Simulation summary

formula; space group; case; theory; remark; static εr; lab value
cubic perovskite CsMgCl3; -; pressure: 4 GPa; DFT-PBEsol; -; 6.9; -
yavapaiite-type SrGeP2O8; C2/m; uniaxial [010] strain of +1%; DFT (r2SCAN); -; 11.2; -
monoclinic Na2ZnGeSeS3; Cm; -; DFT-PBEsol; doubtful; 9.6; -
hexagonal BaZnOS; P63mc; -; r²SCAN+D4; -; 11.5; -
9R-ZnS; -; -; DFT (r2SCAN); -; 8.4; ZnS (zincblende, F-43m): static permittivity 8.1
tetragonal AcSBr; P4/nmm; -; DFT-PBEsol; -; 12.3; -
zinc-blende BeSe; F-43m; -0.5% biaxial strain in the (001) plane; DFT (r2SCAN); -; 7.4; -
trigonal Mg3CdO4; P3m1; -; DFT-PBEsol; doubtful; 7.1; -